Calculated properties

Task: estimate the HSE result for the Ru_Zn defect in B4 zinc oxide (charge 0, spin 2, about Cs symmetry, nucleus: O with 3 Zn at 1.95 to 1.96 Å and 1 Ru at 2.19 Å, 2.19 Å from the atom with the most spin, mean of 2 alike).
Answer: principal component of A(¹⁷O) with the smallest absolute value -12.5 MHz, intermediate-magnitude principal value of the ¹⁷O hyperfine tensor -16.5 MHz, largest-magnitude principal value of the ¹⁷O hyperfine tensor -21.7 MHz and core contribution to the ¹⁷O Fermi contact term 3.41 MHz

Q: What does HSE give for Si on La's site next to a vacancy of La in hexagonal La2O3 (P-3m1) (charge -1, spin 1/2, about C1 symmetry, nucleus: O with 1 O at 2.40 Å and 4 La at 2.48 to 3.04 Å, with the most spin) (remark: this charge is never the stable one)?
A: The ¹⁷O isotropic hyperfine coupling constant is -42.4 MHz, the ¹⁷O dipolar hyperfine coupling T (A∥ = a_iso + 2T) is -112 MHz, the quadrupolar coupling constant χ of oxygen-17 is -13.1 MHz, the η_EFG is 0.06, the Voronoi atomic spin population ρ is 0.756 electrons and the integrated s spin density inside the atomic PAW sphere is 0.011 electrons.

Q: What does r2SCAN ΔSCF on r2SCAN+rVV10 geometries give for a C atom (bonded to N and 3 C) of intact adsorbed Ta(NtBu)(NEt2)3 on pristine (010) facet of Pnma NiSi (smallest lattice constant b) (surface coverage 0.44 nm⁻²) (remark: its lab check passed, but had no case like this; the thin slab distorts; the surface is metastable, as it has a lower form; the hole is probably overscreened in this small cell; a charge-transfer final state, so the main line may lie higher)?
A: The E_B(C 1s) (E_F = 0, calibrated to one experimental line) is 286.61 eV.

Q: What does HSE06 on r2SCAN geometries give for an O atom (bonded to 2 Ga and 1 Zn; 3.60 Å from the defect) at an O vacancy (charge 0; the missing O was bonded to 1 Ga and 2 Zn; nearest metals Ga at 1.5 Å, Zn at 1.8 Å, Zn at 2.1 Å, Ga at 2.8 Å and Ga at 3.3 Å) in amorphous oxide of Ga and Zn in the atomic ratio 1:1 (remark: such values missed their lab check; a learned potential made the glass; the sign means little, as η is near 1)?
A: The ¹⁷O NMR quadrupolar coupling parameter C_Q is -4.01 MHz.